DFT results

Formula	Space group	System	Functional	Surface energy [J/m²]
Cs2K2HgSb2	R-3m	(11-20) surface, 9.1 Å film	HSE	0.2
tetragonal Zn<sub>5</sub>PdPt<sub>4</sub>(110) surface	#123	8.0 Å thin film	r²SCAN	1.8